DFT results

| crystal | symmetry | method | remark | result |
|---|---|---|---|---|
| Pr2Co2In | I41/amd | DFT-r2SCAN | not an altermagnet | spin polarisation of a current along its best direction 0.00 %; largest altermagnetic splitting 0.00 eV; mean altermagnetic splitting 0.000 eV |
| monoclinic Sr₂Ca₂NiMnNb₂O₁₂ | Cc, No. 9 | DFT-r2SCAN | not an altermagnet | spin polarisation of a current along its best direction 0.00 %; largest altermagnetic splitting 0.00 eV; mean altermagnetic splitting 0.000 eV |
| YbMnSiO5 | P-1 | DFT-r2SCAN | not an altermagnet | spin polarisation of a current along its best direction 0.00 %; largest altermagnetic splitting 0.00 eV; mean altermagnetic splitting 0.000 eV |
| orthorhombic Ba₄Mn₂TaSbO₁₁F | Cmc2₁, No. 36 | DFT-r2SCAN | not an altermagnet | spin polarisation of a current along its best direction 0.00 %; largest altermagnetic splitting 0.00 eV; mean altermagnetic splitting 0.000 eV |
| monoclinic Ru₂O₅ | C2/c, No. 15 | DFT-r2SCAN | - | spin polarisation of a current along its best direction 32 %; largest altermagnetic splitting 0.39 eV; mean altermagnetic splitting 0.088 eV; lead of the best altermagnetic order over the best other 1.4 meV per magnetic atom |
| orthorhombic Sr₃Co₂Ni₄P₆ | Immm, No. 71 | DFT-r2SCAN | not an altermagnet | spin polarisation of a current along its best direction 0.00 %; largest altermagnetic splitting 0.00 eV; mean altermagnetic splitting 0.000 eV |
| tetragonal Mn₃Co | P4₂/mnm, No. 136 | DFT-r2SCAN | - | spin polarisation of a current along its best direction 13 %; largest altermagnetic splitting 0.51 eV; mean altermagnetic splitting 0.066 eV; lead of the best altermagnetic order over the best other 55.9 meV per magnetic atom |
| orthorhombic MnFeAs | Cmc2₁, No. 36 | DFT-r2SCAN | not an altermagnet, but too close in energy to one to be ranked | spin polarisation of a current along its best direction 0.00 %; largest altermagnetic splitting 0.00 eV; mean altermagnetic splitting 0.000 eV |